crystal & case & method & remark & result \\
\hline
the aqueous cleavage of the Sb-O bond of Sb(OH)2-OSb(OH)2 (a cluster model of the native oxide of a III-V compound of Sb) by F⁻ & 3 further explicit waters, etchant at 1 mol/L, associative path & ωB97M-V/SMD//B3LYP-D4 & this method missed its lab check; the change with temperature is unreliable & Gibbs energy barrier at 80 °C (largest rise from the reactants or any minimum reached first) 79.2 kJ/mol; log10 of the Eyring rate per bond in s⁻¹ (80 °C, 1 mol/L of etchant) 1.2 \\
wet-chemical oxidation of the Si-H bond in a Si(GeH$_3$)$_2$(OH)-H cluster representing SiGe by aqueous HO$_2$⁻ & multistep oxidation in 1 M etchant with 3 extra explicit solvent waters & ωB97M-V/SMD//B3LYP-D4 & this method missed its lab check; the change with temperature is unreliable; probably too high, as this functional overestimates saddles with a long O-O bond & Gibbs energy barrier at 80 °C (largest rise from the reactants or any minimum reached first) 71.6 kJ/mol; log10 of the Eyring rate per bond in s⁻¹ (80 °C, 1 mol/L of etchant) 2.3 \\
rupture of the Si–N linkage upon H$_2$F$_3$⁻ attack on Si(NH$_2$)$_3$–NHSiH$_3$ (a molecular model of silicon nitride) in aqueous media & 3 added explicit waters, c(etchant) = 1 mol/L, along the associative path & ωB97M-V/SMD//B3LYP-D4 & this method missed its lab check; the change with temperature is unreliable; probably overstates the barrier, as another protonated group would leave first; ωB97M-V's Si-N barriers are far below those from measured etch rates & Gibbs energy barrier at 80 °C (largest rise from the reactants or any minimum reached first) 40.2 kJ/mol; log10 of the Eyring rate per bond in s⁻¹ (80 °C, 1 mol/L of etchant) 6.9 \\
aqueous Si-O scission with F⁻ as the etching species (Si(OH)$_3$-OSiF$_3$ cluster for SiO$_2$) & 3 added explicit waters, c(etchant) = 1 mol/L, along the associative path & ωB97M-V/SMD//B3LYP-D4 & this method missed its lab check; the change with temperature is unreliable & Gibbs energy barrier at 80 °C (largest rise from the reactants or any minimum reached first) 36.6 kJ/mol; log10 of the Eyring rate per bond in s⁻¹ (80 °C, 1 mol/L of etchant) 7.5 \\
aqueous cleavage of the Si-O bond of SiH(SiH3)2-OH (a cluster model of silicon) by HF2⁻ & 3 added explicit waters, c(etchant) = 1 mol/L, along the associative path & ωB97M-V/SMD//B3LYP-D4 & this method missed its lab check; the change with temperature is unreliable & Gibbs energy barrier at 80 °C (largest rise from the reactants or any minimum reached first) 62.1 kJ/mol; log10 of the Eyring rate per bond in s⁻¹ (80 °C, 1 mol/L of etchant) 3.7 \\
H$_3$O⁺-assisted cleavage of the Si-O bond in the HSQ model cluster SiH$_2$(OSiH$_3$)-OSiH$_3$ by aqueous HF & 3 extra explicit H2O, [preassociated etchant] = 1 M, associative mechanism & ωB97M-V/SMD//B3LYP-D4 & this method missed its lab check; the change with temperature is unreliable & Gibbs energy barrier at 80 °C (largest rise from the reactants or any minimum reached first) 76.7 kJ/mol; log10 of the Eyring rate per bond in s⁻¹ (80 °C, 1 mol/L of preassociated etchant) 1.5 \\
HF$_2$⁻-induced splitting of the Zr–N bond in the oxidized zirconium nitride surface model Zr(OH)$_3$-NH$_2$ under aqueous conditions & explicit solvation by 3 further H2O, 1 mol dm⁻³ etchant, mechanism in which the metal first coordinates the new ligand & ωB97M-V/SMD//B3LYP-D4 & this method missed its lab check; the change with temperature is unreliable; the metal has fewer neighbors than in many solids, so may react far more easily than its film; the metal may hold too few waters; ωB97M-V's barriers on metals are below measured ones & Gibbs energy barrier at 80 °C (largest rise from the reactants or any minimum reached first) 44.7 kJ/mol; log10 of the Eyring rate per bond in s⁻¹ (80 °C, 1 mol/L of etchant) 6.3 \\
the aqueous cleavage of the Si-O bond of Si(CH3)(OH)2-OSiH3 (a cluster model of a low-k organosilicate) by water (helped by H2PO4⁻) & 3 further explicit waters, etchant at 1 mol/L, associative path & ωB97M-V/SMD//B3LYP-D4 & this method missed its lab check; the change with temperature is unreliable & Gibbs energy barrier at 80 °C (largest rise from the reactants or any minimum reached first) 92.7 kJ/mol; log10 of the Eyring rate per bond in s⁻¹ (80 °C, 1 mol/L of etchant) -0.8; Gibbs energy barrier at 160 °C (largest rise from the reactants or any minimum reached first) 108.7 kJ/mol; log10 of the Eyring rate per bond in s⁻¹ (160 °C, 1 mol/L of etchant) -0.1 \\
H$_2$O$_2$-mediated cleavage of the Ti–N bond in aqueous solution (O–O bond preserved, oxidised titanium nitride surface modelled as a Ti(OH)$_3$-NH$_2$ cluster) & explicit solvation by 3 further H2O, 1 mol dm⁻³ etchant, mechanism in which the metal first coordinates the new ligand & ωB97M-V/SMD//B3LYP-D4 & this method missed its lab check; the change with temperature is unreliable; the metal has fewer neighbors than in many solids, so may react far more easily than its film; the metal may hold too few waters; ωB97M-V's barriers on metals are below measured ones & Gibbs energy barrier at 80 °C (largest rise from the reactants or any minimum reached first) 52.7 kJ/mol; log10 of the Eyring rate per bond in s⁻¹ (80 °C, 1 mol/L of etchant) 5.1 \\
Si–N bond cleavage in Si(NH$_2$)$_2$(OH)-NHSiH$_3$ (a silicon nitride cluster model) by OH⁻ with N(CH$_3$)$_4$⁺ in aqueous solution & 3 extra explicit H2O, [preassociated etchant] = 1 M, associative mechanism & ωB97M-V/SMD//B3LYP-D4 & this method missed its lab check; the change with temperature is unreliable; ωB97M-V's Si-N barriers are far below those from measured etch rates & Gibbs energy barrier at 80 °C (largest rise from the reactants or any minimum reached first) 66.8 kJ/mol; log10 of the Eyring rate per bond in s⁻¹ (80 °C, 1 mol/L of preassociated etchant) 3.0 \\
aqueous-phase scission of the Si-C linkage by HF in the Si(OH)F$_2$-CH$_3$ cluster representing a low-κ SiCOH dielectric & 3 added explicit waters, c(etchant) = 1 mol/L, along the associative path & ωB97M-V/SMD//B3LYP-D4 & this method missed its lab check; the change with temperature is unreliable & Gibbs energy barrier at 80 °C (largest rise from the reactants or any minimum reached first) 157.2 kJ/mol; log10 of the Eyring rate per bond in s⁻¹ (80 °C, 1 mol/L of etchant) -10.4 \\
aqueous cleavage of the Si-O bond of Si(CH=CH2)(OH)2-OSiH3 (a cluster model of a low-k film or a silane's monolayer) by water & pure water, 3 explicit water molecules added, via the associative pathway & ωB97M-V/SMD//B3LYP-D4 & this method missed its lab check; the change with temperature is unreliable & Gibbs energy barrier at 80 °C (largest rise from the reactants or any minimum reached first) 110.1 kJ/mol; log10 of the Eyring rate per bond in s⁻¹ (80 °C, in pure water) -3.4; Gibbs energy barrier at 160 °C (largest rise from the reactants or any minimum reached first) 126.1 kJ/mol; log10 of the Eyring rate per bond in s⁻¹ (160 °C, in pure water) -2.3 \\
the aqueous oxidation of the Ge-Ge bond of GeH2(GeH3)-GeH3 (a cluster model of germanium) by H2O2 with NH3 & 3 further explicit waters, etchant at 1 mol/L, its parts already together, one-step oxidation & ωB97M-V/SMD//B3LYP-D4 & this method missed its lab check; the change with temperature is unreliable; probably too high, as this functional overestimates saddles with a long O-O bond; ωB97M-V's barriers for Ge and SiGe are far above those from measured etch rates & Gibbs energy barrier at 80 °C (largest rise from the reactants or any minimum reached first) 158.3 kJ/mol; log10 of the Eyring rate per bond in s⁻¹ (80 °C, 1 mol/L of preassociated etchant) -10.5 \\
aqueous cleavage of the Ga-O bond of Ga(OH)2(H2O)-OZn(OH)(H2O)2 (a cluster model of an oxide of In, Ga, Zn or Sn, such as IGZO or ITO) by water & hydrolysis in pure H₂O, 3 explicit waters in addition to the reactants & ωB97M-V/SMD//B3LYP-D4 & this method missed its lab check; the change with temperature is unreliable; the metal has fewer neighbors than in many solids, so may react far more easily than its film; the metal may hold too few waters; ωB97M-V's barriers on metals are below measured ones; forms with a further bridge, which can be much lower, were left out & Gibbs energy barrier at 80 °C (largest rise from the reactants or any minimum reached first) 53.0 kJ/mol; log10 of the Eyring rate per bond in s⁻¹ (80 °C, in pure water) 5.0; Gibbs energy barrier at 160 °C (largest rise from the reactants or any minimum reached first) 68.3 kJ/mol; log10 of the Eyring rate per bond in s⁻¹ (160 °C, in pure water) 4.7 \\
Si–Si bond oxidation by H$_2$O$_2$ in the presence of HF in water (Si(OH)$_3$-SiH$_3$ cluster model of Si) & 3 more explicit waters, c(etchant) = 1 mol/L, etchant preassembled, oxidation in multiple steps & ωB97M-V/SMD//B3LYP-D4 & this method missed its lab check; the change with temperature is unreliable & Gibbs energy barrier at 80 °C (largest rise from the reactants or any minimum reached first) 109.5 kJ/mol; log10 of the Eyring rate per bond in s⁻¹ (80 °C, 1 mol/L of preassociated etchant) -3.3 \\
reaction of the HF$_2$⁻ anion with Si(OSiH$_3$)$_2$F–OSiH$_3$ (model compound for SiO$_2$) that cleaves the Si–O linkage in water & 3 added explicit waters, c(etchant) = 1 mol/L, along the associative path & ωB97M-V/SMD//B3LYP-D4 & this method missed its lab check; the change with temperature is unreliable; B3LYP-D4 and ωB97M-V disagree, so the saddle may be misplaced & Gibbs energy barrier at 80 °C (largest rise from the reactants or any minimum reached first) 56.4 kJ/mol; log10 of the Eyring rate per bond in s⁻¹ (80 °C, 1 mol/L of etchant) 4.5 \\